{"formula": "Fe5 Ni7", "sg": "C2/m", "xc": "derived from the RPA on the volume (on r²SCAN's orbitals)", "density calculated in the random-phase approximation [g cm⁻³]": 8.32}